Computed values

Cl on C's site next to a vacancy of C in 4H-SiC (space group P63mc) (4H polytype, charge +2, spin 1/2, on the quasi-cubic site of C and the quasi-cubic site of C, about C1 symmetry) was studied in DD-PBE0 on HSE06 geometries, where its net spin on all the C atoms equals 0.35 electrons, its net spin on all the Cl atoms equals 0.00 electrons and its net spin on all the Si atoms equals 0.65 electrons.
Within DD-PBE0 on HSE06 geometries, carbon on the oxygen site in o-hafnium(IV) oxide (space group Pca2<sub>1</sub>) (charge state -1, total spin 1/2, O site with CN = 4 (avg. O–Hf 2.18 Å), point group ≈ C1) (remark: the electron may be partly the host's own) is found to have a net spin on all the C atoms of 0.67 electrons, a net spin on all the Hf atoms of 0.13 electrons and a net spin on all the O atoms of 0.20 electrons.
Interstitial H in C (space group Fd-3m) (charge 0, spin 1/2, about D3d symmetry) was studied in HSE06, where its net spin on all the C atoms equals 0.89 electrons and its net spin on all the H atoms equals 0.11 electrons.
Within PBEsol on HSE06 geometries, the carbon-carbon pair (C<sub>Si</sub>–C<sub>Si</sub>) in quartz (silicon(IV) oxide) (space group P3<sub>2</sub>21) (spin-1/2 center with charge +1 and roughly C1 symmetry) is found to have a net spin on all the C atoms of 0.00 electrons, a net spin on all the O atoms of 1.00 electrons and a net spin on all the Si atoms of 0.00 electrons.
Within r²SCAN on HSE06 geometries, interstitial C in beta-Si3N4 (space group P63/m) (charge +3, spin 1/2, about Cs symmetry) is found to have a net spin on all the C atoms of 0.55 electrons, a net spin on all the N atoms of 0.34 electrons and a net spin on all the Si atoms of 0.11 electrons.